DFT results

overall deposition reaction IrF$_{6}$(g) + 1/2 Si$_{3}$H$_{8}$(g) → IrSi(s) + 1/2 SiF$_{4}$(g) + 4 HF(g) / ωB97M(2) with measured sublimation enthalpies and rev-vdW-DF2's formation energy of the solid (remark: the same calculation in ωB97M-V missed its lab check) / reaction enthalpy at 298 K -11.41 eV